Simulation summary

- triclinic Ti5WO13 (P-1, triclinic): r2SCAN magnetic moment 0.00 μB/atom
- Bi2TiO5 (Pnma): r2SCAN magnetic moment 0.00 μB/atom